Simulation summary

compound & space group & functional & result \\
\hline
Ba6Ca2RuIr3O18 & Cm & r²SCAN & avg. on-site spring constant k of Ba 64 N/m; avg. on-site spring constant k of Ca 183 N/m; avg. on-site spring constant k of Ru 548 N/m; avg. on-site spring constant k of Ir 708 N/m; avg. on-site spring constant k of O 170 N/m \\
MgSeO3·6H2O & R3 & r²SCAN+rVV10 & avg. on-site spring constant k of Mg 179 N/m; avg. on-site spring constant k of H 241 N/m; avg. on-site spring constant k of Se 562 N/m; avg. on-site spring constant k of O 432 N/m \\
CuIn2SeS3 & P1 & r²SCAN & avg. on-site spring constant k of Cu 86 N/m; avg. on-site spring constant k of In 139 N/m; avg. on-site spring constant k of Se 108 N/m; avg. on-site spring constant k of S 119 N/m \\
ZnMnTeSe & R3m & r²SCAN+rVV10 & avg. on-site spring constant k of Zn 97 N/m; avg. on-site spring constant k of Mn 94 N/m; avg. on-site spring constant k of Te 126 N/m; avg. on-site spring constant k of Se 114 N/m \\
pyrochlore Nd2Pt2O7 & - & r²SCAN & avg. on-site spring constant k of Nd 225 N/m; avg. on-site spring constant k of Pt 586 N/m; avg. on-site spring constant k of O 220 N/m \\
Rb2TiF6 & P63mc & r²SCAN & avg. on-site spring constant k of Rb 35 N/m; avg. on-site spring constant k of Ti 511 N/m; avg. on-site spring constant k of F 119 N/m \\
Ag2HgGeTe2Se2 & C2 & r²SCAN+rVV10 & avg. on-site spring constant k of Ag 54 N/m; avg. on-site spring constant k of Hg 56 N/m; avg. on-site spring constant k of Ge 170 N/m; avg. on-site spring constant k of Te 109 N/m; avg. on-site spring constant k of Se 114 N/m \\
Li3Ga(BO3)2 & P-1 & r²SCAN & avg. on-site spring constant k of Li 82 N/m; avg. on-site spring constant k of Ga 391 N/m; avg. on-site spring constant k of B 626 N/m; avg. on-site spring constant k of O 347 N/m \\
B1 cesium hydride & - & r²SCAN+rVV10 & avg. on-site spring constant k of Cs 20 N/m; avg. on-site spring constant k of H 18 N/m \\
MgTaN2 & I41/amd & r²SCAN & avg. on-site spring constant k of Mg 187 N/m; avg. on-site spring constant k of Ta 255 N/m; avg. on-site spring constant k of N 240 N/m \\
ScRu6P4 & P-6m2 & r²SCAN & avg. on-site spring constant k of Sc 79 N/m; avg. on-site spring constant k of Ru 252 N/m; avg. on-site spring constant k of P 210 N/m \\
CdSnAsP & Cc & r²SCAN+rVV10 & avg. on-site spring constant k of Cd 92 N/m; avg. on-site spring constant k of Sn 174 N/m; avg. on-site spring constant k of As 149 N/m; avg. on-site spring constant k of P 157 N/m \\
Ba3CoSb2O9 & P-3m1 & r²SCAN+U & avg. on-site spring constant k of Ba 118 N/m; avg. on-site spring constant k of Co 134 N/m; avg. on-site spring constant k of Sb 531 N/m; avg. on-site spring constant k of O 165 N/m \\
NASICON-type TlTi2(PO4)3 & - & r²SCAN & avg. on-site spring constant k of Tl 36 N/m; avg. on-site spring constant k of Ti 368 N/m; avg. on-site spring constant k of P 962 N/m; avg. on-site spring constant k of O 342 N/m \\
Ca2NbO3N & Cmc21 & r²SCAN & avg. on-site spring constant k of Ca 141 N/m; avg. on-site spring constant k of Nb 523 N/m; avg. on-site spring constant k of O 172 N/m; avg. on-site spring constant k of N 273 N/m \\
lithium nickel phosphate & Cmcm & r²SCAN+U & avg. on-site spring constant k of Li 66 N/m; avg. on-site spring constant k of Ni 189 N/m; avg. on-site spring constant k of P 1012 N/m; avg. on-site spring constant k of O 343 N/m \\